First-principles data

B3LYP-D4/C-PCM with 12 explicit outer waters gives [TiO(SO4)(H2O)4] in aqueous solution (octahedral, singlet, ligand bound by 1 sulfuryl O; ligand, in any protonation state: sulfate) a mean bond length from Ti to the ligand's sulfuryl O of 1.989 Å, a mean bond length from Ti to oxo of 1.637 Å, a mean bond length from Ti to water of 2.206 Å, a number of hydrogen bonds donated to the outer waters of 5 and a number of hydrogen bonds accepted from the outer waters of 6.